Simulation summary

[GGA-PBEsol] rhombohedral SrZnO₂(112̄0) surface [#166], film thickness 5.7 Å: surface energy σ = 0.58 J m⁻²
[optB88-vdW] tetragonal ZrV₄Ru₅(110) surface [#123], film thickness 4.2 Å (remark: doubtful: it includes the strain energy of another functional's geometry): surface energy σ = 2.47 J m⁻²
[HSE] Hf2Ga2Al [Fdd2], (100) surface, 4.7 Å film (remark: doubtful: it includes the strain energy of another functional's geometry): surface energy σ = 1.74 J m⁻²
[SCAN+rVV10] monoclinic Mg₂Pd₄Sn₃(110) surface [#12], film thickness 7.8 Å (remark: doubtful: it includes the strain energy of another functional's geometry): surface energy σ = 1.13 J m⁻²